Q: What does HSE06 hybrid DFT give for a (110)-oriented surface of HgCd2Te3 (space group #36) (film thickness 13.8 Å)?
A: The surface energy per unit area is 0.1 J/m^2.

Task: estimate the HSEsol result for a (001)-oriented surface of Hg2CdSeO6 (space group #2) (film thickness 13.9 Å) (remark: doubtful: it includes the strain energy of another functional's geometry).
Answer: surface energy per unit area 0.3 J/m^2